Calculated properties

Crystal; Case; Theory; Result
h-BN; Ga replacing B (GaB); DD-RSH-CAM; "nearest-neighbour distance d_NN of Ga (neighbour: N), charge +1 1.79 Å; distance of the Ga atom from the lattice site, charge +1 1.05 Å; nearest-neighbour distance d_NN of Ga (neighbour: N), charge 0 1.77 Å; distance of the Ga atom from the lattice site, charge 0 0.90 Å; nearest-neighbour distance d_NN of Ga (neighbour: N), charge -2 1.90 Å; distance of the Ga atom from the lattice site, charge -2 1.01 Å"
indium nitride (InN); Ga replacing In (GaIn); DD-RSH-CAM; "nearest-neighbour distance d_NN of Ga (neighbour: N), charge 0 1.99 Å; distance of the Ga atom from the lattice site, charge 0 0.01 Å"